Calculated properties

r²SCAN+rVV10 gives an atomically thin sheet of brucite (H2MgO2) (4 layers) a CBM depth below vacuum of 0.61 eV.
HSE06@PBE predicts that the (0001) surface plane of AlGaO3 (#148) (4.4 Å film) has a CBM depth below vacuum of 2.64 eV.
PBE+D3(BJ) predicts that an atomically thin sheet of ordered W0.5Mo0.5S2 (#51) (2 layers) has a CBM depth below vacuum of 4.14 eV.
r²SCAN+rVV10 gives a sheet of W2MoS4Se2 (Cm) (1 layer) (remark: doubtful) a CBM depth below vacuum of 4.16 eV.